First-principles data

bilayer MoSSe at the midpoint between AbA/BcB and AbA/CaC stacking (bottom layer S-Mo-Se, top layer Se-Mo-S, read upward), biaxial strain ε = -4%, site order: bottom to top, uppercase = anion by HSE06-D3(BJ) on r²SCAN+rVV10 geometries (remark: not checked against measurements; sensitive to the layer spacing, which this method didn't relax) → energy relative to AbA BcB stacking 22.40 meV per unit cell
a bilayer of H-MoSTe (Te-Mo-S from the bottom) on H-MoSTe (S-Mo-Te from the bottom) with its upper layer shifted 5/12 of the cell's long diagonal from AbA AbA stacking, sites lettered from the bottom, anions in capitals, AbA BcB is at 1/3 by r²SCAN+rVV10 (remark: not checked against measurements) → energy relative to AbA BcB stacking 7.07 meV per unit cell, interlayer spacing between the facing atomic planes 3.786 Å, electrostatic potential step (vacuum above minus below) -12.0 mV